Computed values

Formula, Symmetry, Case, Functional, Remark, off-centre shift of germanium relative to its lattice site [Å]
nickel monosilicide, No. 62, "Ge(Si) center, MnP type structure, 96-site supercell", r2SCAN, so small an offset may be numerical, 0.03